Computed values

Formula; Case; Functional; Remark; Result
hexagonal gallium nitride; complex of a Li-for-Ga substitution and a Ca-for-Ga substitution, charge -2, spin 1/2, about Cs symmetry, nucleus: N with 2 Ga at 1.90 Å, 1 Li at 2.07 Å and 1 Ca at 2.19 Å, with the most spin; r2SCAN on HSE06 geometries; in a test radical the isotropic part was over 25% off the all-electron value; "¹⁴N isotropic hyperfine coupling constant 51.2 MHz; dipolar hyperfine coupling T of ¹⁴N (A∥ = A_iso + 2T) 36.3 MHz"
wurtzite aluminum nitride; complex of a Si-for-Al substitution and a S-for-N substitution, charge +1, spin 1/2, about Cs symmetry, nucleus: N with 1 Si at 1.77 Å and 3 Al at 1.91 to 1.94 Å, 1.77 Å from the atom with the most spin, mean of 2 alike; PBEsol on HSE06 geometries; -; "¹⁴N isotropic hyperfine coupling constant 34.8 MHz; dipolar hyperfine coupling T of ¹⁴N (A∥ = A_iso + 2T) 2.91 MHz; ¹⁴N quadrupole coupling constant e²qQ/h 0.94 MHz; local spin population from Voronoi analysis 0.072 electrons"